{"compound": "reduced-density amorphous InGaZnO4 (ρ = 4.75 g cm⁻³)", "system": "O atom (bonded to 1 In, 1 Ga and 1 Zn at 1.83 to 2.12 Å), defect-free, quenched sample 1", "method": "HSE06 on r²SCAN geometries", "remark": "such values missed their lab check; a learned potential made the glass; the sign means little, as η is near 1", "¹⁷O quadrupolar coupling constant C_Q [MHz]": -5.46}